Calculations on interstitial H near the a-Y₂O₃/a-SiO₂ interface (host a-Y₂O₃, depth from interface 1: 3.8 Å, bonded neighbors: 1 O at q = +2, 3 Y at q = -1) with HSE06 (remark: one site in one model; the H stays a proton, with its electrons on the stack's own atoms; this method missed its lab check) yield an isotropic 89Y hyperfine splitting constant of the atom bearing the most spin density, in the 0 charge state of -68.9 MHz.